compound, space group, case, theory, remark, result
"atomic F adsorbed on bare Si(111), with adatoms and rest atoms (2×2)", -, at an adsorbate coverage of 0.65 per square nanometre, r2SCAN+rVV10, "the gap nearly closes, so it's sensitive to the cell and method", "deformation energy of the surface 0.42 eV; adsorbate-slab interaction energy, excluding deformation energies -6.00 eV; nonlocal dispersion component of E_ads -0.03 eV; zero-point energy change upon adsorption (ΔZPE) 0.06 eV; highest harmonic vibrational frequency of the adsorbate 826 cm-1"
a-SiO₂ with an OH site density of 4.1 sites/nm², -, "reaction C2F3O2* + H* → CF3COOH at a full inhibitor layer of CF3COOH (bound by CF3COOH + OH* → C2O2F3* + H2O; 3.4 per nm²), 1.45 nm² of surface per supercell", transition-state theory on optB88-vdW//r2SCAN+rVV10, r2SCAN+rVV10 missed its lab check on layers' densities and losses; a lower path may exist; one patch of a glass that a learned potential made; the adsorbed product is no minimum; the products lie above the transition state; the slab has a lower form, "decadic logarithm of the reverse reaction rate constant, k in s⁻¹, at 250 °C 12.2"
InGaZnO4, P2/m, "vacancy of In next to interstitial H, Ga and Zn ordered in rows, charge -2, on the In site with 6 O at 2.15 to 2.21 Å", DFT (r2SCAN), -, atoms-in-molecules (AIM) charge of one indium atom 3.3 Å from the defect's center 1.94 e; atoms-in-molecules (AIM) charge of one indium atom 3.6 Å from the defect's center 1.93 e; atoms-in-molecules (AIM) charge of one indium atom 3.7 Å from the defect's center 1.93 e; atoms-in-molecules (AIM) charge of one oxygen atom 3.7 Å from the defect's center -1.29 e
a-HfO₂ with an OH site density of 6.7 sites/nm², -, "reaction O-[C4H12NSi]* + HfCl4 → O-HfCl3* + [C4H12NSi]Cl at a full inhibitor layer of bis(dimethylamino)dimethylsilane (bound by SiMe2(NMe2)2 + H* → SiC4H12N* + C2H7N; 1.7 per nm²), 1.19 nm² of surface per supercell", r2SCAN+rVV10, not checked against measurements; one patch of a glass that a learned potential made, "ΔE, separated reactants → adsorbed products -0.25 eV; overall reaction energy, separated reactants to separated products 0.22 eV"
clean W(110), -, "Cl atom (bonded to Mo, and to 3 W of the surface; one of 2 alike) of intact adsorbed MoCl5, surface concentration Γ = 0.88 nm⁻²", r2SCAN+rVV10, "may be in another magnetic state; at best metastable, as a reacted form is lower", bonded Cl–Mo distance 2.58 angstrom; shortest Cl(adsorbate)–W(surface) bond length 2.52 angstrom; longest Cl–W bond length to the surface 2.83 angstrom; z coordinate relative to the highest non-hydrogen atom of the slab without adsorbate 2.1 angstrom
H₂ adsorbed on Ru(0001) already carrying 3.9 C₂H₅ adsorbates per square nanometre, -, slab area 1.02 × 10⁻¹⁴ cm² per cell, r2SCAN+rVV10//rev-vdW-DF2, the same calculation in rev-vdW-DF2 missed its lab check on clean surfaces; an adsorbed state may be short-lived; it may split as it lands, shift in adsorption energy vs. the clean surface (positive if weaker) 0.06 eV
bare Cu(111), -, "reaction HfCp(NMe2)3 → C11H22HfN3* + H* (by C-H scission; HfCp(NMe2)3 = (cyclopentadienyl)tris(dimethylamido)hafnium) at a full inhibitor layer of methanethiol (bound by MeSH → CH3S* + ½ H2; 6.1 per nm²), 1.48 nm² cell", r2SCAN+rVV10, "not checked against measurements; the inhibitors move aside, over an unknown barrier", "E_TS − E(separated reactants) 1.45 eV; barrier height measured from the adsorbed state 2.20 eV; inhibitor-induced shift in transition-state energy (inhibited minus uninhibited surface, each at its best site) 2.09 eV"
a-Al₂O₃ with an OH site density of 7.2 sites/nm², -, "reaction O-[C4H12NSi]* + WCl5 → O-WCl4* + [C4H12NSi]Cl at a full inhibitor layer of bis(dimethylamino)dimethylsilane (bound by SiMe2(NMe2)2 + H* → SiC4H12N* + C2H7N; 1.8 per nm²), 1.11 nm² of surface per supercell", r2SCAN+rVV10, not checked against measurements; one patch of a glass that a learned potential made; the slab has a lower form, "ΔE, separated reactants → adsorbed products -1.26 eV; overall reaction energy, separated reactants to separated products -0.67 eV"